Calculated properties

formula; space group; system; functional; remark; defect formation energy with EF halfway between the VBM and CBM [eV]
SbO(AsO4); P2_12_12_1, orthorhombic; Fe_Sb, in the growth that favours it most; r²SCAN with HSE06 band edges; -; 2.35
Ba4Ti3O10; Fmm2, orthorhombic; Ti_i, in the growth that favours it most; r²SCAN with HSE06 band edges; further charges may be stable; -2.15